With MEAM (force field), we obtain for FeMn [P4/mmm] ([001] axis strained uniaxially by +0.8%) a lowest optical phonon at the zone centre (negative if imaginary) of 133.9 cm⁻¹.
With r²SCAN, we obtain for Au$_{2}$Th [P6/mmm] a lowest optical phonon at the zone centre (negative if imaginary) of 63.21 cm⁻¹.
With PET-OMat-S (machine-learned potential), we obtain for Al$_{2}$Co [P-3m1] a lowest optical phonon at the zone centre (negative if imaginary) of 162.7 cm⁻¹.
Calculations on wurtzite AlAs with GFN1-xTB (tight binding) yield a lowest optical phonon at the zone centre (negative if imaginary) of 38.25 cm⁻¹.
With PET-OMat-S (machine-learned potential), we obtain for an ultrathin sheet of ordered W$_{0.5}$Mo$_{0.5}$SSe a lowest optical phonon at the zone centre (negative if imaginary) of 112.9 cm⁻¹.
Calculations on ZrGeO$_{4}$ [P2$_{1}$/c] with rigid-ion Morse (force field) yield a lowest optical phonon at the zone centre (negative if imaginary) of 166.1 cm⁻¹.
Calculations on In2AlAs2Sb [P3m1] (-2.4% biaxial strain in the (0001) plane) with PBE yield a lowest optical phonon at the zone centre (negative if imaginary) of 25.43 cm⁻¹.
With MACE-MPA-0 (machine-learned potential), we obtain for Y2HfZrO7 [Cm] a lowest optical phonon at the zone centre (negative if imaginary) of 69.85 cm⁻¹.